1. missing As atom near the interface of Al2O3 on In0.5Ga0.5As(001) terminated by cations, Al2O3 on the lower cation-terminated (001) side of In0.5Ga0.5As, interface 2, site 7.9 Å into the In0.5Ga0.5As with a coordination shell of 2 Ga and 2 In: HISS (remark: one site in one model; a metastable level in HSE06; the same calculation in HSE06 missed its lab check) +3/+2 trap level above the In0.5Ga0.5As valence band edge 0.13 eV